Relaxed structures from a DFT study of Ge on Ga's site in Ga7AlAs8 (F-43m)

They can include metastable forms and reference structures, such as a clean host or a free molecule. Learned potentials proposed many of the starting structures, and made any amorphous part.

A periodic cell (Al4As32Ga27Ge, charge +1), relaxed in DD-RSH-CAM:
64
Lattice="0 11.3396 0 -11.3396 0 0 0 0 11.3396" pbc="T T T"
Ga -8.495 2.845 0.021
Ga -5.67 5.669 -0.001
Al -0.007 5.663 0.003
Ga -2.843 8.496 0.028
Al -5.677 11.333 0.004
As -7.079 1.415 1.412
As -1.418 1.409 1.41
As -4.247 4.246 1.415
As -9.924 4.262 1.411
As -7.094 7.092 1.414
As -1.418 7.073 1.415
As -9.932 9.923 1.409
As -4.268 9.921 1.415
Ga -8.503 0.028 2.839
Ga -11.311 2.838 2.838
Ga -5.668 2.837 2.833
Ga -8.502 5.671 2.833
Ga -2.843 5.667 2.84
Ga -5.674 8.496 2.84
Ga -0.031 8.495 2.841
Ga -2.845 11.308 2.84
As -4.248 1.417 4.243
As -1.417 4.244 4.242
As -7.083 4.256 4.25
As -9.923 7.091 4.243
As -7.096 9.923 4.242
As -9.932 1.408 4.268
As -4.267 7.073 4.262
As -1.421 9.92 4.263
Ga -8.502 2.837 5.663
Ga -2.837 2.837 5.663
Al -5.678 5.662 5.674
Ga -0.005 5.67 5.666
Ga -8.504 8.503 5.663
Ga -2.846 8.495 5.67
Ga -5.67 11.335 5.665
Al -0.007 11.332 5.671
As -7.087 1.422 7.086
As -1.413 1.415 7.073
As -9.918 4.251 7.084
As -4.254 4.255 7.078
As -7.085 7.086 7.077
As -1.42 7.092 7.092
As -9.925 9.926 7.074
As -4.248 9.921 7.092
Ga -2.843 0.028 8.496
Ga -5.666 2.838 8.499
Ga -0.024 2.847 8.489
Ga -8.503 5.674 8.498
Ga -2.84 5.671 8.499
Ga -11.312 8.496 8.496
Ga -5.669 8.5 8.498
Ga -8.493 11.315 8.489
As -9.923 1.416 9.918
As -4.271 1.406 9.928
As -7.091 4.25 9.914
As -1.415 4.262 9.921
As -9.933 7.069 9.929
As -4.247 7.093 9.921
As -7.077 9.925 9.92
As -1.414 9.926 9.928
Ge -11.336 0.004 11.334
Ga -2.846 2.84 11.306
Ga -8.499 8.495 11.306

A periodic cell (Al4As32Ga27Ge, net moment 1 μB), relaxed in DD-RSH-CAM:
64
Lattice="0 11.3396 0 -11.3396 0 0 0 0 11.3396" pbc="T T T"
Ga -8.512 2.828 0.014
Ga -5.682 5.658 0.007
Al -0.008 5.665 0.004
Al -5.674 11.332 0.004
Ge -0.043 11.297 0.038
As -7.077 1.418 1.413
As -1.427 1.479 1.423
As -9.922 4.263 1.413
As -4.252 4.261 1.417
As -7.079 7.088 1.417
As -1.413 7.093 1.408
As -9.861 9.913 1.423
As -4.247 9.928 1.408
Ga -2.833 0.005 2.829
Ga -5.662 2.837 2.834
Ga -8.503 5.678 2.834
Ga -2.836 5.676 2.831
Ga -11.334 8.507 2.829
Ga -5.664 8.504 2.831
Ga -8.484 0.013 2.851
Ga -11.327 2.856 2.851
As -1.421 4.26 4.248
As -7.079 9.919 4.248
As -1.412 9.927 4.242
As -9.932 1.408 4.261
As -4.256 1.411 4.252
As -7.086 4.254 4.25
As -9.928 7.084 4.252
As -4.262 7.078 4.258
Ga -8.506 2.834 5.669
Ga -2.839 2.837 5.658
Al -5.677 5.663 5.672
Ga -0.011 5.658 5.677
Ga -8.502 8.501 5.659
Ga -2.836 8.504 5.66
Ga -5.682 11.328 5.677
Al -0.008 11.332 5.67
As -7.097 1.416 7.092
As -1.417 1.418 7.072
As -9.924 4.243 7.093
As -4.255 4.255 7.082
As -7.085 7.084 7.082
As -1.421 7.087 7.075
As -9.922 9.923 7.072
As -4.252 9.919 7.075
Ga -2.856 0.014 8.479
Ga -5.674 2.833 8.502
Ga -0.019 2.828 8.508
Ga -8.507 5.666 8.502
Ga -2.839 5.678 8.499
Ga -11.326 8.484 8.479
Ga -5.663 8.501 8.499
Ga -8.511 11.32 8.508
As -9.946 1.394 9.941
As -4.265 1.408 9.928
As -7.097 4.242 9.919
As -1.417 4.263 9.919
As -9.932 7.075 9.928
As -4.256 7.084 9.925
As -7.077 9.922 9.919
As -1.427 9.913 9.856
Ga -2.856 2.856 11.322
Ga -8.484 8.484 11.322
Ga -2.833 8.507 11.33

A periodic cell (Al4As32Ga27Ge, charge -1), relaxed in DD-RSH-CAM:
64
Lattice="0 11.3396 0 -11.3396 0 0 0 0 11.3396" pbc="T T T"
Ga -5.646 5.638 0.004
Ga -8.476 8.484 0.047
Ga -2.855 8.518 0.027
Al -5.671 11.329 0.007
Ga -2.767 2.77 0.101
Ga -8.519 2.859 0.053
As -1.23 1.271 1.228
As -7.082 1.417 1.428
As -4.231 4.241 1.429
As -7.042 7.053 1.43
As -1.414 7.087 1.413
As -4.241 9.964 1.444
As -9.952 4.263 1.456
As -9.876 9.916 1.502
Ga -2.749 0.125 2.749
Ga -5.67 2.85 2.849
Ga -0.102 2.769 2.766
Ga -8.513 5.68 2.843
Ga -2.849 5.689 2.849
Ga -5.66 8.522 2.834
Ga -8.513 0.054 2.892
Ga -0.027 8.517 2.854
As -4.235 1.423 4.235
As -1.429 4.241 4.23
As -1.444 9.964 4.24
As -9.97 1.453 4.274
As -7.095 4.268 4.268
As -9.93 7.095 4.262
As -4.277 7.096 4.276
As -7.092 9.934 4.259
Ga -5.649 0.004 5.648
Ga -0.004 5.638 5.645
Ga -8.517 2.842 5.676
Ga -2.849 2.85 5.669
Al -5.69 5.68 5.689
Ga -8.52 8.523 5.679
Ga -2.835 8.522 5.659
Al -0.007 11.329 5.671
As -1.431 7.052 7.041
As -7.062 1.425 7.061
As -1.429 1.418 7.081
As -9.933 4.25 7.104
As -4.269 4.269 7.095
As -7.103 7.094 7.102
As -9.936 9.939 7.097
As -4.259 9.933 7.091
Ga -8.505 0.062 8.505
Ga -2.893 0.054 8.513
Ga -5.677 2.842 8.516
Ga -0.053 2.859 8.519
Ga -8.532 5.678 8.531
Ga -2.844 5.68 8.513
Ga -5.679 8.522 8.518
Ga -0.049 8.483 8.475
As -7.105 4.25 9.932
As -9.944 7.101 9.943
As -4.262 7.095 9.93
As -7.096 9.939 9.935
As -1.503 9.915 9.876
As -9.953 1.484 9.953
As -4.274 1.453 9.97
As -1.456 4.263 9.951
Ge -10.533 10.496 10.532
Al -11.338 5.659 11.338
